DFT results

Compound  System  Theory  Remark  Result
SiO₂-covered Si(001) (model #3)  Si atom (bonded to 1 H at 1.48 Å and 3 Si at 2.31 to 2.33 Å; bonded to the added H; 2.1 Å into the Si from the interface) at a Si vacancy with added 3 H (charge 0; spin moment 1 μB; 3.3 Å into the Si from the interface) in a stack  PBEsol ΔSCF on HSE06 geometries  atoms' shifts narrowly missed their lab check; one small model of the interface; the frozen core made Si's shifts 12% too large in test molecules  Si 2p binding-energy shift excluding final-state screening, vs. the same atom with no defect -0.27 eV; final-state contribution to the Si 2p core-level shift relative to the same atom without the defect 0.20 eV
HfO₂/SiO₂ on Si₀.₇₅Ge₀.₂₅(001) pseudomorphically strained to Si  Si atom (bonded to 1 H at 1.48 Å, 2 Si at 2.34 to 2.36 Å and 1 Ge at 2.39 Å; bonded to the added H; 1.5 Å into the Si0.75Ge0.25 from the Si0.75Ge0.25/SiO2 interface at the channel's upper face) at a Si vacancy with added 3 H (charge 0; spin moment 1 μB; 2.9 Å into the Si0.75Ge0.25 from the Si0.75Ge0.25/SiO2 interface at the channel's upper face) in a stack  PBEsol ΔSCF on HSE06 geometries  atoms' shifts narrowly missed their lab check; one small model of the interface; the alloy is an ordered stand-in; the frozen core made Si's shifts 12% too large in test molecules  Si 2p initial-state shift with respect to the average binding energy in the interior of the Si₀.₇₅Ge₀.₂₅ without the defect -0.48 eV; Si 2p core-level shift due to final-state screening, measured from the interior average of the Si₀.₇₅Ge₀.₂₅ with the defect absent 0.30 eV